Within DFT (r2SCAN), YMgPd4In2 (R-3m) is found to have a bulk modulus of 115 GPa.
Within DFT (r2SCAN), FeNi9Ge2 (P4/mmm) is found to have a bulk modulus of 212 GPa.
Within r²SCAN+rVV10, CuGaTe2 (R3m) is found to have a bulk modulus of 55 GPa. In experiments on CuGaTe2 (chalcopyrite, I-42d), the bulk modulus is 44 GPa.
pentacopper silicide (Cu5Si) (Amm2) was studied in DFT (r2SCAN), where its bulk modulus equals 162 GPa.